- InAg3O2 [Cmme], at 8 GPa: PET-OMat-S (machine-learned potential) volume 16 Å³ per atom
- ordered Si0.5Ge0.5 [R-3m]: PET-OMat-S (machine-learned potential) volume 22 Å³ per atom
- Ba2TiTaO6 [P4/mmm], under biaxial strain of -2.25% in the (001) plane: MACE-MPA-0 (machine-learned potential) volume 13 Å³ per atom
- InGa2Al3As6 [Pm]: GGA-PBEsol volume 24 Å³ per atom